reconstructed clean m-ZrO₂(001) surface, recoil ejection of Zr from the surface, individual trajectory of zirconium recoiling perpendicularly outward from 0.92 Å below the slab's highest atom, initial kinetic energy 12.57 eV, 5 Zr–O bonds to the surface, 0 K, 1.07 nm² cell
functional: r2SCAN molecular dynamics
remark: may be off, as the trajectory didn't conserve energy well
off-normal angle of the ZrO₂ trajectory as it gets clear of the surface: 17 degrees
lateral center-of-mass kinetic energy of ZrO₂ upon detachment from the surface: 0.09 eV
internal kinetic energy of ZrO₂ at the moment of escape: 0.86 eV
total kinetic energy of the slab atoms at the moment the ZrO₂ comes clear: 0.88 eV
largest displacement of any substrate atom when the ZrO₂ fragment breaks free of the surface: 0.55 Å

the reaction Rh(cyclo[CH2CHCHCHCHCH])(MeCp)* → Rh(MeCp)* + cyclo[CH2CHCHCHCHCH]* on Rh(100)
functional: rev-vdW-DF2
remark: this method missed its lab check; a bond is so stretched that an adsorbate may be little more than its pieces; the barrier may be too low, as DFT didn't follow the whole path
reaction barrier measured from the adsorbed reactant: 0.36 eV

fluorinated MgO(111) (13.1 nm⁻² bridging F) after adsorption of 8.7 nm⁻² HF, simulation cell with a 0.92 nm² cross-section parallel to the surface
functional: HSE06//r2SCAN+rVV10
remark: a rebuilt layer, which a real surface needn't reach
VBM of the upper half of the slab vs. vacuum: -7.53 eV
LUMO energy of the top half of the slab with respect to the vacuum level: -1.19 eV

substitutional nitrogen (N_O) near the interface in an amorphous SiO₂-on-InGaZnO₄ stack, both layers amorphous, d = 5.5 Å from interface 1 into a-SiO₂, local coordination 2 × Si
functional: r²SCAN
remark: one site in one model; not converged with the cell's size; the same calculation in HSE06 missed its lab check
defect effective U parameter centered on charge state +1: -0.70 eV

amorphous InGaO_x (In/Ga = 1/5), Ga atom (bonded to 5 O; 3.75 Å from the defect) at an O vacancy holding one H (charge -1; as H on metal; the missing O was bonded to 3 Ga; nearest metals Ga at 1.4 Å, Ga at 1.9 Å, Ga at 2.0 Å, Ga at 3.2 Å and Ga at 3.5 Å)
functional: LAK on r2SCAN geometries
remark: such values missed their lab check; a learned potential made the glass; metals trap two of the electrons, and in HSE06 such forms are almost never as stable as charge +1; the sign means little, as η is near 1
quadrupole interaction constant C_Q of the ⁷¹Ga nucleus: -10.7 MHz

(101)-oriented alpha-cristobalite SiO₂ with 4.9 Q3 Si-OH surface sites per nm², band of the O-H stretch of weakly hydrogen-bonded OH bonded to Hf and Si (one mode per cell) at the reacting site after the step O-HfI3* + H2S → O-HfI2(SH)* + HI (earlier: HfI4 binds at O-H and loses I as HI), cell covering 1.6 square nanometres
functional: PBEsol
remark: the product may have lower forms
mean internuclear distance r of the bonds taking part in the stretch: 0.995 Å

gaseous Sc(OH)(OEt), name: ethoxo(hydroxo)scandium
functional: ωB97M-V//ωB97X-D3(BJ)
remark: not checked against measurements
adiabatic IE: 5.75 eV

elementary step CoCl₂* → CoCl* + Cl* over Co/Si-terminated CoSi(100) with 20.5 Co adatoms per nm², 1.17 nm² of surface per periodic cell
functional: harmonic transition-state theory on optB88-vdW//rev-vdW-DF2
remark: the same calculation in rev-vdW-DF2 missed its lab check on clean surfaces' barriers
log10(k_rev/s⁻¹) at 300 °C, per site at unit coverages: 11.1
log10 γ at 300 °C, γ = reaction probability per gas-surface collision: 0.0

interstitial H in amorphous In-Ga-Zn oxide (In:Ga:Zn = 2:2:1), 168-atom sample no. 8
functional: DD-PBE0 + transition-state theory with r2SCAN prefactors
remark: a learned potential made the glass; the activation energy is too high, to judge by measurements
activation energy of diffusion for the defect in the +1 charge state, 100–400 °C: 1.00 eV
log D0 (base 10, D0 in cm²/s) from the Arrhenius relation D = D0 exp(-Ea/kT), q = +1, 100 to 400 °C: -1.7

amorphous InGaO_x (In/Ga = 2/1), hydroxyl's O at an O vacancy holding two H (charge +2)
functional: r2SCAN ΔSCF
remark: a learned potential made the glass; without the cell's charged background, about 0.2 eV higher per unit of positive charge; some sites include a lasting rearrangement of the glass
site-averaged O 1s CLS (8 sites, site BE minus mean O BE in the defect-free film): 1.55 eV
O 1s core-level binding energy shift relative to the O average in the defect-free film (minimum over 8 sites): 1.07 eV
O 1s binding energy minus its mean over O atoms in the defect-free film, highest of 8 sites: 2.26 eV

amorphous 1:2:1 indium-gallium-zinc oxide, O atom (neighbours Zn at 1.94 Å (which has 4 O), Ga at 1.99 Å (4 O), In at 2.10 Å (4 O), Zn at 2.11 Å (5 O); 2.41 Å from the defect) at an O vacancy (charge +2; the missing O was bonded to 1 In, 1 Ga and 1 Zn; nearest metals Zn at 2.5 Å, In at 2.8 Å, Ga at 2.9 Å, Ga at 3.2 Å and Zn at 3.3 Å), smeared by 1 eV, energy axis anchored to the peak position measured for ZnO
functional: LAK with a full core hole on r2SCAN geometries
remark: not checked against measurements; a learned potential made the glass
cross section at the 1st of 2 maxima in the O K-edge NEXAFS spectrum: 1.37 Mb
O K-edge absorption cross section at the 2nd of 2 peaks: 0.64 Mb

amorphous In-Ga-Zn oxide (In:Ga:Zn = 3:2:1), O atom (neighbours Ga at 1.84 Å (which has 4 O), In at 2.11 Å (6 O), In at 2.14 Å (5 O); 2.73 Å from the defect) at an O vacancy (charge 0; the missing O was bonded to 1 In and 2 Ga; nearest metals In at 1.7 Å, Ga at 1.8 Å, Ga at 2.6 Å, Ga at 3.1 Å and In at 3.8 Å), 1 eV broadening, energy scale calibrated to ZnO's measured peak
functional: LAK with a full core hole on r2SCAN geometries
remark: not checked against measurements; a learned potential made the glass
cross section at the 1st of 5 maxima in the O K-edge NEXAFS spectrum: 1.08 Mb
O K-edge absorption cross section at the 2nd of 5 peaks: 0.82 Mb
absolute height of the 3rd of 5 oxygen K-edge absorption peaks: 0.52 Mb
σ_peak (O K-edge, peak 4 of 5): 0.51 Mb
σ_peak (O K-edge, peak 5 of 5): 0.37 Mb

monoclinic hafnium(IV) oxide, Sn(Hf)–Hᵢ, total magnetic moment 1 μB for q = 0 and 0 μB for q = -1, metastable configuration at q = -1
functional: r²SCAN
remark: one charge is never the lowest (negative U); such energies were too low in their lab check
Eem for electron capture at q = 0 (vertical, if radiative): 0.23 eV
vertical photoionisation energy for electron release from charge state -1: 2.36 eV

4H-carborundum (space group P6₃mc), Mg(Si)–Ti(Si), both on k sites of Si, spin moment 1 μB in charge state -1 and 0 μB in charge state -2
functional: HISS
remark: such values missed their lab check
Franck–Condon shift dFC in charge state -1, from the geometry of charge state -2: 0.45 eV
S (q = -1, from the q = -2 geometry): 6.3
effective harmonic phonon energy of the q = -1 potential energy curve in the -1/-2 configuration coordinate diagram: 65 meV
Franck–Condon shift dFC in charge state -2, from the geometry of charge state -1: 0.50 eV
S (q = -2, from the q = -1 geometry): 6.6
effective harmonic phonon energy of the q = -2 potential energy curve in the -1/-2 configuration coordinate diagram: 71 meV

hexagonal La2O3 (space group P-3m1), Y on La's site next to Zr on La's site, charge -1
functional: r²SCAN
QTAIM charge of a single O atom 0.9 Å away from the defect centre: -1.41 e
QTAIM charge of a single O atom 2.0 Å away from the defect centre: -1.38 e
average partial charge from Bader analysis of 2 oxygen atoms 2.9 Å away from the defect center: -1.40 e
average partial charge from Bader analysis of 2 oxygen atoms 3.0 Å away from the defect center: -1.38 e
average partial charge from Bader analysis of 2 lanthanum atoms 3.1 Å away from the defect center: 1.96 e
average partial charge from Bader analysis of 2 oxygen atoms 3.3 Å away from the defect center: -1.45 e

polar orthorhombic Hf₀.₅Zr₀.₅O₂ (S.G. 29, Pca21), 3.12% O site vacancies, uncompensated, in-plane lattice fixed to the polar phase's (111) plane at 0% biaxial strain, most stable orientation of this phase, one Hf₁₆Zr₁₆O₆₂ special quasirandom structure
functional: r2SCAN+rVV10
remark: not checked against measurements
shortest cell edge in the pseudocubic setting: 5.042 Å
median of the three pseudocubic lattice parameters: 5.045 Å
long-axis lattice parameter of the pseudocubic cell: 5.247 Å